formula, symmetry, case, functional, remark, ⁶⁷Zn principal hyperfine coupling constant (smallest in magnitude) [MHz], middle ⁶⁷Zn A-tensor principal value (ordered by magnitude) [MHz], largest-magnitude principal value of the ⁶⁷Zn hyperfine tensor [MHz]
IGZO (InGaZnO4), P2/m, "W incorporated on the In sublattice (WIn), Ga and Zn ordered in rows, charge +1, spin 1, on the In site with 6 O at a mean 2.19 Å, about C2h symmetry, nucleus: Zn with 4 O at 1.96 to 2.04 Å, 3.55 Å from the atom with the most spin, mean of 4 alike", DFT-HSE06, sensitive to the k-mesh; the isotropic part lacks core polarization, 2.66, 2.72, 3.21